Calculated properties

PET-MAD-S 1.6 (machine-learned potential) predicts that cubic sodium antimonide ((001) plane strained biaxially by +0.75%) has an E<sub>strain</sub> of 0.093 meV/atom and a mean biaxial stress (tension positive) of 0.094 GPa. PBEsol predicts that cubic LiTaIrAl (space group F-43m) (+4.5% (001) biaxial strain, out-of-plane dimension fixed) has an E<sub>strain</sub> of 67.86 meV/atom and a mean biaxial stress (tension positive) of 15.49 GPa. MS2 gives tetragonal Al<sub>2</sub>CS (space group P-4m2) ([001], [110] shear strain component = +2.25%) an E<sub>strain</sub> of 2.028 meV/atom and a tangential stress of 2.018 GPa. r²SCAN predicts that K2Na2MgZn3P4 (space group Fmm2) (+3% uniaxial strain along [100]) has an E<sub>strain</sub> of 4.433 meV/atom and a uniaxial stress (tension positive) of 2.116 GPa.